Simulation summary

crystal & system & method & remark & result \\
\hline
amorphous ternary oxide containing indium and zinc in a mole ratio of 1 to 3 & O atom (bonded to 1 In and 3 Zn at 1.99 to 2.22 Å), sample 3, generated by quenching, no defect introduced & HSE06 on r²SCAN geometries & such values missed their lab check; a learned potential made the glass & ¹⁷O quadrupole coupling constant (C_Q) -1.82 MHz \\
amorphous ternary oxide containing indium and gallium in a mole ratio of 1 to 1 & O atom (bonded to 1 In and 2 Ga; to 2 In and 1 Ga without the defect; 1.98 Å from the defect) at an O vacancy holding one H (charge +1; as H on metal; the missing O was bonded to 1 In and 2 Ga; nearest metals Ga at 1.8 Å, Ga at 2.2 Å, In at 2.5 Å, Ga at 2.8 Å and In at 3.6 Å) & LAK on r²SCAN geometries & such values missed their lab check; a learned potential made the glass & ¹⁷O quadrupole coupling constant (C_Q) 6.07 MHz \\
In-Ga-Zn oxide (amorphous, 4:2:3 metal atomic ratio) & O atom (bonded to 1 In and 3 Zn at 2.00 to 2.21 Å), sample 2, generated by quenching, no defect introduced & LAK on r²SCAN geometries & such values missed their lab check; a learned potential made the glass & ¹⁷O quadrupole coupling constant (C_Q) -3.06 MHz \\
In-Ga-Zn oxide (amorphous, 1:2:1 metal atomic ratio) & O atom (bonded to 1 In, 2 Ga and 1 Zn; 3.35 Å from the defect) at an O vacancy (charge 0; the missing O was bonded to 1 In, 2 Ga and 1 Zn; nearest metals Ga at 1.6 Å, In at 1.7 Å, Ga at 2.1 Å, Zn at 2.5 Å and Zn at 3.6 Å) & HSE06 on r²SCAN geometries & such values missed their lab check; a learned potential made the glass; the sign means little, as η is near 1 & ¹⁷O quadrupole coupling constant (C_Q) -1.98 MHz \\
In-Ga-Zn oxide (amorphous, 3:2:1 metal atomic ratio) & O atom (bonded to 3 In; 3.03 Å from the defect) at an O vacancy holding one H (charge -1; as H on metal; the missing O was bonded to 2 In, 1 Ga and 1 Zn; nearest metals Ga at 2.1 Å, In at 2.1 Å, Zn at 2.4 Å, In at 2.5 Å and In at 3.6 Å) & HSE06 on r²SCAN geometries & such values missed their lab check; a learned potential made the glass; metals trap two of the electrons, and in HSE06 such forms are almost never as stable as charge +1; includes a lasting rearrangement of the glass & ¹⁷O quadrupole coupling constant (C_Q) 4.06 MHz \\
amorphous InGaZnO$_{4}$ generated with a cooling rate of 3 K/ps & O atom (bonded to 2 In, 1 Ga and 1 Zn; to 1 In, 1 Ga and 1 Zn without the defect; 3.50 Å from the defect) at interstitial H (charge -1; as a hydroxyl; nearest metals Zn at 2.5 Å, Zn at 2.6 Å, Ga at 2.7 Å, Zn at 2.8 Å and Ga at 3.2 Å) & r²SCAN & such values missed their lab check; a learned potential made the glass; metals trap two of the electrons, and in HSE06 such forms are almost never as stable as charge +1; includes a lasting rearrangement of the glass & ¹⁷O quadrupole coupling constant (C_Q) 1.32 MHz; EFG tensor asymmetry 0.47 \\
amorphous ternary oxide containing indium and gallium in a mole ratio of 3 to 1 & O atom (bonded to 3 In and 1 Ga at 1.87 to 2.30 Å), sample 3, generated by quenching, no defect introduced & r²SCAN with semicore states & such values missed their lab check; a learned potential made the glass & ¹⁷O quadrupole coupling constant (C_Q) -2.47 MHz \\
amorphous In-Ga-Zn oxide (In:Ga:Zn = 1:3:2) & O atom (bonded to 2 Ga and 2 Zn; 3.95 Å from the defect) at an O vacancy holding two H (charge 0; as two H on metals; the missing O was bonded to 1 In, 1 Ga and 2 Zn; nearest metals Zn at 1.7 Å, Ga at 1.9 Å, Zn at 2.3 Å, In at 2.4 Å and Zn at 3.5 Å) & HSE06 on r²SCAN geometries & such values missed their lab check; a learned potential made the glass & ¹⁷O quadrupole coupling constant (C_Q) 1.24 MHz \\